Task: estimate the DFT-r2SCAN result for NaHSe (sodium hydroselenide) (Pmn21).
Answer: ρ_calc 2.93 g/cm³, E_compound − E_competing phases 10 meV atom⁻¹ and energy of cohesion 2.68 eV per atom

Q: What does DFT (LDA) give for α-titanium nitride bromide (Pmmn)?
A: The ρ_calc is 4.54 g/cm³.

Task: estimate the DFT-r2SCAN result for NaAlTi3O8 (Cm).
Answer: ρ_calc 3.82 g/cm³, E_compound − E_competing phases 3 meV atom⁻¹ and energy of cohesion 6.37 eV per atom

Q: What does rev-vdW-DF2 give for SrN (C2/m)?
A: The ρ_calc is 4.01 g/cm³, the E_compound − E_competing phases is -3 meV atom⁻¹ and the electronic DOS g(EF) is 0.43 per eV per atom.